First-principles data

compound & symmetry & functional & magnetic moment [μB per atom] \\
\hline
BaGdZn2Ge2 & P63/mmc & r2SCAN & 0.00 \\
FeSi-type ruthenium monosilicide & P213 & HSE06 & 0.00 \\
LiNO3 & R-3c & r2SCAN+rVV10 & 0.00 \\
Sr(OH)Cl & P63mc & r2SCAN & 0.00 \\
ThNi2H6 & P6/mmm & r2SCAN & 0.00 \\
YAu3Ga2 & C2/m & r2SCAN & 0.00 \\
Ba3As14 & P21/c & SCAN & 0.00 \\
LuAs3O9 & Cc & r2SCAN+rVV10 & 0.00 \\
Zn3Al2S6 & R3 & HSE06 & 0.00 \\
Ni5Ir & C2/m & r2SCAN & 0.81 \\
Heusler ScAu2Al & - & LDA & 0.00 \\
RbAlBr6 & P1 & r2SCAN+rVV10 & 0.00 \\
Na3SbTe3 & P213 & r2SCAN & 0.00 \\
Pt2V8O15 & C2/c & r2SCAN & 0.56 \\
chalcopyrite CuGaSe2 & I-42d & r2SCAN+rVV10 & 0.00 \\
Ca4NH5 & P-3m1 & r2SCAN+rVV10 & 0.00 \\